Calculated properties

Crystal & Case & Functional & Remark & Result \\
\hline
gas-phase ligand-exchange intermediate (reactants MoOF4 + BCl3, products MoOClF3 + BCl2F) & S = 0, new bonds formed and old bonds not yet broken & ωB97X-D3(BJ) & - & molybdenum–fluorine distance for the bond that the reaction cleaves 2.08 Å; MBO(Mo–F) for the bond broken during the reaction 0.38; boron–chlorine distance for the bond that the reaction cleaves 1.93 Å; MBO(B–Cl) for the bond broken during the reaction 0.82; Mo–Cl distance (bond formed in the reaction) 2.63 Å; Mo-Cl Mayer bond order (bond formed by the reaction) 0.54 \\
the N-terminated rock-salt TaN(111) / fcc Rh(111) junction & listed from the bottom up, matched at 3:4 surface cells, strained by up to 0.1%, each crystal's close-packed rows turned from the last one's by 30° & PBEsol+SOC + Landauer transport & the same calculation in r2SCAN missed its lab check on sharp joins of pure metals; an idealized interface; a layer is distorted or partly rebuilt & area-specific resistance 9.47 fΩ m²; average interface reflection coefficient for electrons coming from the TaN below 93.7 %; mean reflection coefficient for electrons arriving from the top Rh layer 95.4 %; Landauer–Büttiker conductance per unit area 0.09979 ×10¹⁵ S/m² \\
GaN(10-10), with one F on each top Ga and one H on each top N & Cl atom (in Cl4Hf; bonded to Hf, and to Ga of the surface; accepting an H bond from N) of reacted HfCl4 (turned into Cl4FHf (with F from the slab, on F and Ga)), adsorbed at an areal density of 1.01/nm² & HSE06 ΔSCF on r2SCAN+rVV10 geometries & its lab check passed, but had no case like this; other products may be lower & Cl 2p3/2 core-level binding energy (CLBE, from the surface's pre-adsorption vacuum level, aligned to one measured peak) 205.41 eV \\
oxygen adatom on the (10-15) face of ruthenium with a pre-existing adlayer of 1.8 2,4-pentanedionate ligands per nm² & 1.69 nm² cell, acac: acetylacetonate & optB88-vdW//rev-vdW-DF2 & the same calculation in rev-vdW-DF2 missed its lab check on clean surfaces & formation energy ΔEf with respect to gaseous H2O and H2 -1.02 eV \\